GGA-PBEsol run on W2GeSi3 (space group Amm2), neutral Ge-on-Si antisite (next to 3 Ge, 2 Si and 5 W), 36-atom cell, from the pure elements (remark: doubtful: it includes the strain energy of another functional's geometry) finished: formation energy = 0.71 eV
DFT-LDA run on gallium arsenide (GaAs) (space group I-4m2), neutral As monovacancy, +1% biaxial (001) strain, 32-atom supercell, As-rich conditions (remark: doubtful: it includes the strain energy of another functional's geometry) finished: formation energy = 3.66 eV
PBE+D3(BJ) run on Mg3Zn3S5Se (space group P3m1), neutral antisite Zn on the Mg sublattice (site 3 of 3), relative to the pure elements, supercell of 36 atoms (remark: doubtful: it includes the strain energy of another functional's geometry) finished: formation energy = 1.33 eV
WC run on SnSi2C3 (space group P3m1), neutral antisite Si on the Sn sublattice, relative to the pure elements, supercell of 54 atoms (remark: doubtful: it includes the strain energy of another functional's geometry) finished: formation energy = -2.80 eV